Compound & Symmetry & Case & Functional & Electron effective mass [mₑ] \\
\hline
inverse spinel magnesium orthotitanate & Imma, #74 & +1.5% biaxial strain in the (010) plane & PBEsol & 1.34 \\
tetragonal NaBiPb$_{2}$O$_{6}$ & P4mm, #99 & - & mBJ & 0.35 \\
Cs2NaYbCl6 & Fm-3m & - & HSE06 & 0.38 \\
tetragonal CO$_{2}$ (carbon dioxide) & P4$_{2}$/mnm, #136 & - & TASK & 2.38 \\